DFT results

Crystal; Symmetry; Functional; Cell volume per atom [Å³ per atom]
MgScSbO₅; P1̄, #2; DFT (r2SCAN); 11.6
calcium rhodium arsenide (CaRhAs); P2₁3, #198; r2SCAN+rVV10; 21.2
MoTcP2; P-6m2; DFT (r2SCAN); 14.2
TiSeF₈; P1̄, #2; r2SCAN+rVV10; 14.2
Rb-Ag-Bi compound Rb₃Ag₃Bi₂; R3̄m, #166; DFT (r2SCAN); 35.2
SnNb2O5; P1; r2SCAN+rVV10; 14.0
nickel cobalt telluride (NiCoTe₃); P312, #149; r2SCAN+rVV10; 20.6
Co₂Ti₃V(PO₄)₆; R3, #146; r2SCAN+U; 12.2
lanthanum magnesium telluride (La₂Mg₂Te₅); Pmc2₁, #26; r2SCAN+rVV10; 33.9
Cu₂MgGeTe₄; I4̄2m, #121; r2SCAN+rVV10; 28.0
zirconium cobalt gallium silicide (Zr₃Co₃GaSi₂); Pnma, #62; DFT (r2SCAN); 15.2
GeRuO₃; P3̄m1, #164; DFT (r2SCAN); 11.7